Calculated properties

Formula, Symmetry, System, Theory, Computed smallest direct gap [eV]
cubic perovskite YAlO3, Pm-3m, at 10 GPa, rSCAN, 4.066